Calculated properties

1. monoclinic HfO2, pair made of substitutional W on the Hf site and an interstitial H atom (W_Hf–H_i), minimum-energy configuration at every charge state: DFT (r2SCAN) (remark: not checked against measurements) transition level above valence band (+1/0) 2.52 eV, pressure coefficient of the transition level's height above the valence band (+1/0) -6 meV/GPa, pressure coefficient of the transition level's depth below the conduction band (+1/0) 12 meV/GPa
2. 4H-SiC, interstitial N atom (N_i), net spin moment: 1 μB for charge +2, 0 μB for charge +1: HISS (remark: this method missed its lab check) transition level above valence band (+2/+1) 0.25 eV, transition level below conduction band (+2/+1) 3.43 eV
3. beta-Si3N4, interstitial C atom (C_i), net spin moment: 1 μB for charge +1, 2 μB for charge 0, metastable defect configuration for charge +1: hybrid DFT (HSE06) transition level above valence band (+1/0) 1.09 eV, transition level below conduction band (+1/0) 4.68 eV
4. monoclinic ZrO2 [P21/c], substitutional S on the O site (S_O), minimum-energy configuration at every charge state: DD-r2SCAN (remark: not checked against measurements) transition level above valence band (0/-1) 5.57 eV, pressure coefficient of the transition level's height above the valence band (0/-1) 26 meV/GPa, pressure coefficient of the transition level's depth below the conduction band (0/-1) -24 meV/GPa